Simulation summary

Formula	Symmetry	Case	Theory	Remark	Result
H at an interstitial site in amorphous In-Ga-Zn oxide (In:Ga:Zn = 4:1:1 at. ratio)	-	charge +1, as a hydroxyl whose O is bonded to Ga at 1.98 Å, Zn at 2.05 Å, In at 2.23 Å, with the next O 1.56 Å from H	r²SCAN	a learned potential made the glass; this method's wavenumbers just missed their lab check	O-H stretching vibration wavenumber without anharmonic correction 2598 cm^-1; r(O–H) 1.023 Å; QTAIM charge of H 0.63 e
Zn_Mo in free-standing monolayer 2H-MoSe2	-	-	rev-vdW-DF2	a lower bound, as the guest's own compounds aren't counted; not checked against measurements	uncharged-defect formation energy (Mo-rich, μ_Zn from bulk hcp Zn) 4.51 eV; uncharged-defect formation energy (Se-rich, μ_Zn from bulk hcp Zn) 2.66 eV
non-crystalline SiO2 with 4.1 surface OH groups per square nanometer	-	reaction OH* + HCOOH → O2CH* + H2O, 1.45 nm² cell, gas at 10 Pa	transition-state theory on optB88-vdW//r2SCAN+rVV10	r2SCAN+rVV10 missed its lab check on sticking probabilities; a higher saddle may lie on the way; an unconfirmed saddle; one patch of a glass that a learned potential made; other bonds change too; the slab has a lower form; with estimated vibrations	Arrhenius activation energy at 250 °C, relative to the adsorbed state 0.93 eV; log10 of the forward rate constant from the adsorbed state (s⁻¹) at 250 °C 2.9; log10(k_rev/s⁻¹) at 250 °C 6.5; log10 of the probability of reaction per gas-surface collision at 250 °C -6.4
InGaZnO4 quenched into the amorphous state at 270 K ps⁻¹	-	O atom (neighbours Ga at 1.78 Å (which has 3 O), Ga at 1.90 Å (4 O), In at 2.26 Å (5 O); 2.83 Å from the defect) at an O vacancy (charge +2; the missing O was bonded to 1 In, 1 Ga and 2 Zn; nearest metals In at 2.2 Å, Ga at 2.4 Å, Zn at 2.4 Å, Zn at 2.5 Å and In at 3.6 Å)	r2SCAN with half a core hole	such values missed their lab check; a learned potential made the glass	O K-edge XANES onset shift (same atom, with defect minus without) -0.85 eV; O K-edge absorption centroid shift relative to the same atom without the defect -0.23 eV
Ni4SiY	Cmmm	with the a axis shorter than b	r2SCAN+SOC + Boltzmann transport	the same calculation in r2SCAN missed its lab check	electrical resistivity due to phonon scattering at 295 K, current along a 19.4 μΩ·cm; ρb(295 K), phonon-limited 11.9 μΩ·cm; ρph along the c axis at 295 K 15.1 μΩ·cm; phonon-limited electrical resistivity at 295 K, averaged over directions 14.9 μΩ·cm
monoclinic hafnium(IV) oxide	-	Ti in an interstitial position (Ti_{i}), charge -1, spin 1/2, about C1 symmetry, nucleus: O with 1 Ti at 2.15 Å and 4 Hf at 2.15 to 2.27 Å, 2.15 Å from the atom with the most spin	r2SCAN on HSE06 geometries	-	quadrupolar coupling constant χ of oxygen-17 1.49 MHz; Voronoi atomic spin population ρ 0.004 electrons
elemental ruthenium	P63/mmc	migration of the Ru vacancy, self-diffusion	RPBE on r2SCAN geometries	not checked against measurements	Em (3D) 2.15 eV
gas-phase abstraction Ru(chd)(CO)3 + H → Ru(cyclo[CH2CHCHCHCHCH])(CO)3 + H2	-	chd: 1,3-cyclohexadiene	ωB97X-D3(BJ)	-	entropy of activation at 298 K and 1 bar (doublet pathway, from separated reactants) -90.5 J/(mol K); change in zero-point energy on going from the free reactants to the doublet transition state -6.9 kJ/mol
the gas-phase silylation WCl5 + Si2H6 → W(SiH3)Cl4 + SiH3Cl	-	-	transition-state theory with Eckart tunneling on PBE0-D3(BJ)//ωB97X-D3(BJ)	not checked against measurements; strong spin-orbit coupling is left out	log10 of the high-pressure-limit rate constant (cm³ molecule⁻¹ s⁻¹) at 100 °C -28.5; log10 of the high-pressure-limit rate constant (cm³ molecule⁻¹ s⁻¹) at 200 °C -25.6; log10 of the high-pressure-limit rate constant (cm³ molecule⁻¹ s⁻¹) at 300 °C -23.6; log10 of the high-pressure-limit rate constant (cm³ molecule⁻¹ s⁻¹) at 400 °C -22.2
COOH/IrAl(110) with mixed Al/Ir termination	-	-	rev-vdW-DF2	-	d_min(O–Al), adsorbate O to surface Al 1.90 Å; d_min(C–Ir), adsorbate C to surface Ir 2.02 Å; d_min(C–Al), adsorbate C to surface Al 2.50 Å; longest O–C bond in the adsorbed species 1.33 Å; r(O–H) within the adsorbate 0.98 Å
non-crystalline In–Ga–Zn oxide with [In]:[Ga]:[Zn] = 10:1:1	-	O atom (bonded to 4 In; 3.61 Å from the defect) at an O vacancy holding one H (charge -1; as H on metal; the missing O was bonded to 4 In; nearest metals In at 1.7 Å, In at 1.9 Å, In at 2.2 Å, In at 3.1 Å and In at 3.7 Å)	r²SCAN	not checked against measurements; a learned potential made the glass; it may ionize in a larger cell; metals trap two of the electrons, and in HSE06 such forms are almost never as stable as charge +1; without the cell's charged background, about 0.2 eV higher per unit of positive charge; with the core hole its sign may differ	O 1s BE shift (initial state only) vs. mean O BE of the defect-free film 0.02 eV; O 1s BE shift (initial state only, same atom, defective minus pristine) -0.11 eV
gas-phase dissociative electron attachment e⁻ + AsH(OMe) → As(OMe) + H⁻	-	-	CCSD(T)//ωB97X-D3(BJ)	not checked against measurements	thermochemical threshold at 0 K 2.10 eV
non-crystalline In–Ga–Zn oxide with [In]:[Ga]:[Zn] = 1:1:2	-	In atom (neighbours O at 2.05, 2.05, 2.13, 2.30 and 2.61 Å; nearest metal Zn at 3.15 Å; 6.39 Å from the defect) at an O vacancy holding one H (charge 0; as H on metal; the missing O was bonded to 1 Ga and 2 Zn; nearest metals Ga at 1.8 Å, Zn at 2.1 Å, Zn at 2.7 Å, Zn at 2.8 Å and Zn at 3.7 Å)	r²SCAN	not checked against measurements; a learned potential made the glass; it may ionize in a larger cell; this method's Ga and In couplings were 30 to 70% too small in two measured radicals; the isotropic part lacks core polarization; this form is never the stable one in HSE06	a_iso(¹¹⁵In) 102 MHz; smallest-magnitude principal value of the ¹¹⁵In hyperfine tensor 101 MHz; ¹¹⁵In HFCC (intermediate-magnitude principal component) 102 MHz; principal hyperfine parameter Aii of ¹¹⁵In (largest in magnitude) 104 MHz
the reaction NH2N* → NHN* + H* on Ni(111)	-	-	optB88-vdW//rev-vdW-DF2	not checked against measurements	energy of reaction with all species adsorbed separately 0.19 eV
HfO2/nitrided SiO2 on Si(001)	-	O atom (bonded to 2 Si at 1.62 to 1.63 Å with an angle of 133°; 1.6 Å into the amorphous SiO2 from the SiO2/HfO2 interface nearest the channel's upper face) in a stack	HSE06 ΔSCF	atoms' shifts narrowly missed their lab check; one small model of the interface	O 1s core-level shift relative to the mean binding energy inside the amorphous SiO2 on the channel's top face 0.04 eV
wurtzite GaN with La on 16.7% of the cation sites	-	(0001) film at +2% biaxial strain, one quasi-random Ga40La8N48 cell, uniform polarization reversal through the layered hexagonal structure	r2SCAN+rVV10	-	transition-state volume per cation 25.73 Å³; c/a (TS) 1.540; calculated Eg (at the transition state) 1.4 eV
ZrO2(001) (monoclinic, clean surface)	-	etch step HF(g) → F (on 1 Zr) + H (on 1 O) (HF splitting its H-F bond, starting over Zr and O), 1.07 nm² cell	RPBE//r2SCAN+rVV10	not checked against measurements; the surface is metastable, as it has a lower form	energy of the product state with respect to the non-interacting reactants -2.25 eV
the reaction NH3* + F* → NH2* + HF* on Al-terminated γ-TiAl(110)	-	-	harmonic transition-state theory on r2SCAN+rVV10//rev-vdW-DF2	the same calculation in rev-vdW-DF2 missed its lab check on barriers; the slab's lower magnetic state isn't used	log10 kb (s⁻¹ per site, unit coverages) at 300 °C 7.5
zinc monoxide	-	complex formed by a Zn-site vacancy and an Al-on-Zn substitution (VZn–AlZn), charge 0, spin 1/2, about C1 symmetry, nucleus: O with 4 Zn at 1.97 to 1.99 Å, 3.0 Å from the atom with the most spin	HSE	-	principal component of A(¹⁷O) with the smallest absolute value 1.42 MHz; principal component of A(¹⁷O) with the second-largest magnitude 1.49 MHz; ¹⁷O HFC principal value Aii (greatest in magnitude) -14.7 MHz; core spin-polarisation contribution to A_iso(¹⁷O) 4.45 MHz
gas-phase dissociation GaMe2(SMe)⁻ → GaMe2 + SMe⁻	-	-	ωB97M-V//ωB97X-D3(BJ)	not checked against measurements	dissociation energy at 0 K 1.87 eV
OH/NH-covered β-Si3N4(0001), with 6.0 OH nm⁻² and 6.0 NH nm⁻²	-	MoO2Cl2 adsorbed on a full inhibitor layer of (dimethylamino)trimethylsilane (bound by SiMe3(NMe2) + H* → SiC3H9* + C2H7N; 2.0 per nm²), less one molecule per cell,, 1.50 nm² cell, gas at 10 Pa	transition-state theory on r2SCAN+rVV10	not checked against measurements; the slab has a lower form; with estimated vibrations	lg θeq for molecular adsorption at 400 °C, with no reactions considered -7.2
the gas-phase dissociative electron attachment e⁻ + Si(CH2Ph)(OMe)3 → Si(CH2Ph)(OMe)2⁻ + OCH3	-	-	PBE0-D3(BJ)//ωB97X-D3(BJ)	not checked against measurements	thermochemical threshold at 0 K 3.60 eV
reaction TiBr4* + SiCl3* → TiBr3* + SiBrCl3* on the Si-terminated C54-TiSi2(111) surface	-	-	rev-vdW-DF2	close to its periodic image, so may depend on the cell's size; further bonds break past the saddle	breaking Ti-Br bond distance at the TS 2.60 Å; r(Br···Si) of the newly forming bond in the transition structure 3.10 Å; ν_imag of the transition state (magnitude, slab frozen) 97 cm^-1; net charge on the adsorbate at the saddle point (Bader partitioning) -1.14 e; ZPE correction to Ea,fwd -0.01 eV
an extra Zn atom in amorphous SiO2 with one OH group to six Si	-	charge +1, Fermi level at mid-gap, mean over cells' lowest sites	DD-PBE0 on r2SCAN geometries	not checked against measurements; the glass is a bond-switching model	solution energy relative to a free zinc atom -0.40 eV